{"formula": "Pb2SnSeTe2", "sg": "Imm2", "xc": "DFT (r2SCAN)", "hole effective mass (harmonic mean over directions) [mₑ]": 0.092}
{"formula": "SbGaSe2Te", "case": "two-dimensional structure", "xc": "GLLB-SC", "remark": "doubtful: the gap is so narrow that the bands may be inverted", "hole effective mass (harmonic mean over directions) [mₑ]": 0.329}